[vdW-DF-cx] Sr₃In₂O₆ in I4/mmm (remark: doubtful: it includes the strain energy of another functional's geometry): formation energy = -2.40 eV per atom
[r²SCAN] Ga₄In₃N₇ in R3m: calculated E_g^dir = 0.519 eV
[PBEsol] Ti2InGa in P4/mmm: formation energy = -0.38 eV per atom
[LAK] BaCuPSe4 in I-4: conduction-band effective mass = 1.41 mₑ
[HSE06] PtAl4Ga in P4/mmm: V/N = 17.7 Å³ per atom
[OFR2] Mn₂CoSi₃ in Cmmm: calculated VBM–CBM gap = 0.00 eV
[r²SCAN] NbGeO₄ in I-4, using the VGeO₄ cell parameters (remark: doubtful: two programs disagree under PBEsol): Nb-site bond length averaged over the 4 nearest neighbours = 1.888 Å
[LAK] InAl3As2P2 in Pm: formation energy = -0.60 eV per atom
[TPSS] VMo₂ in I4/mmm (remark: doubtful: it includes the strain energy of another functional's geometry): formation energy = -0.12 eV per atom
[r²SCAN] CuFe₃Ni₃ in R3m: V/N = 11.3 Å³ per atom
[r²SCAN] W₃ReMn₈ in P3m1: V/N = 12.0 Å³ per atom
[HSE06] Nb₃MoN₂ in P3m1 (remark: without LO-TO splitting): highest Γ-point phonon frequency = 557 cm^-1
[r²SCAN] AuGaTe₂ in I-42d: V/N = 30.0 Å³ per atom
[PET-OMAD-S (machine-learned potential)] CsHgBr₃ in Pm-3m: formation energy = -1.13 eV per atom
[PBEsol] Na₂HI in P4/mmm: index of refraction n for 193 nm light = 2.019, optical constant k at λ = 193 nm = 0.752, polarization-averaged long-wavelength refractive index = 1.840, birefringence n_∥ − n_⊥ relative to the optic axis = -0.019
[PBEsol] SrAgSn in P-6m2: DOS within ~0.2 eV of E_F = 0.271 states/eV per atom